Formula	Symmetry	System	measured	Functional	Remark	Result
ZrTiTe4	C2/m	-	-	r2SCAN+D3(BJ)	-	mean separation ⟨d⟩ between zirconium and its 6 closest neighbors 2.876 Å
scandium zirconium oxide (Sc₂ZrO)	P6₃/mmc	-	-	MS2	-	electronic density of states near the Fermi level (within about 0.4 eV) 0.885 states/eV per atom
FeCo₂Zn intermetallic	Fm3̄m	-	-	r2SCAN-L	-	electronic density of states near the Fermi level (within about 0.4 eV) 0.729 states/eV per atom; spin polarisation of the electronic states near the Fermi level -43.70 %; maximum atom-resolved spin moment 2.639 Bohr magnetons
barium mercury germanide (BaHgGe)	P6₃/mmc	-	-	PET-MAD-S 1.6 (machine-learned potential)	-	E_form -0.6 eV atom⁻¹
MnRhZn₂ intermetallic	P4/mmm	-	-	DFT-LDA	-	electronic density of states near the Fermi level (within about 0.4 eV) 0.640 states/eV per atom; spin polarisation of the electronic states near the Fermi level -47.52 %; maximum atom-resolved spin moment 3.269 Bohr magnetons; magnetocrystalline anisotropy K per atom (K > 0 for an easy axis) 0.059 meV per atom; uniaxial magnetocrystalline anisotropy constant Ku (positive for easy axis) 0.714 MJ/m³; μ_orb of the most magnetic element 0.030 Bohr magnetons
VPdPt intermetallic	Pmmm	superlattice, 1/1 stacking	-	vdW-DF-cx	doubtful: it includes the strain energy of another functional's geometry	E_form -0.4 eV atom⁻¹
GaIn₃S₂SeTe	Pm	superlattice, 2/2 stacking	-	DFT (PBEsol)	-	mean separation ⟨d⟩ between selenium and its 3 closest neighbors 2.613 Å; mean separation ⟨d⟩ between tellurium and its 3 closest neighbors 2.786 Å
VPdIr2Pt2	Cm	2 + 2 superlattice	-	DFT (PBEsol)	-	mean atomic volume 14 A^3/atom
B2 CoFe	-	-	ordered moment = 3 μB (CuZn type, for Fe, ordered state)	DFT-LDA	-	electronic density of states near the Fermi level (within about 0.4 eV) 1.017 states/eV per atom; spin polarisation of the electronic states near the Fermi level -65.06 %; maximum atom-resolved spin moment 2.626 Bohr magnetons
nickel gallium telluride (Ni₃GaTe₂)	-	sheet, 2L, parallel orientation, Te eclipsing Te	-	DFT-LDA	-	work function φ 4.5 eV
ScAgCuGa intermetallic	F4̄3m	-	-	HSE06 hybrid DFT	-	E_form -0.3 eV atom⁻¹
strontium cobalt germanide (Sr₂CoGe)	R3m	-	-	HSE06 hybrid DFT	-	calculated Eg 0.0 eV